Simulation summary

Nb<sub>4</sub>VMo<sub>5</sub> (space group #123) | r²SCAN | colour CIELAB (L*): 80 | colour CIELAB (a*): 0.00 | colour CIELAB (b*): -1 | colour CIELAB (C*): 1
SrLa2Ag2Al7 (space group R-3m) | r²SCAN (remark: metallic, and in good metals electrons carry most of the heat) | bulk over shear modulus: 1.49 | longitudinal sound speed: 5.24 km/s | transverse sound speed: 3.12 km/s | mean sound speed: 3.45 km/s | Debye temperature: 370 K | minimum lattice thermal conductivity: 0.83 W/(m K)